First-principles data

a single Ir adatom at a B step (with a triangular microfacet) of Pd(111) | DFT (PBEsol) (remark: the adatom is metastable, as it's lower once it enters or rearranges the surface) | distance to the nearest Pd atom at the step's foot 2.50 Å | Bader atomic charge at the step foot -0.01 e | magnitude of the Hirshfeld-partitioned spin moment at the step foot 1.08 μB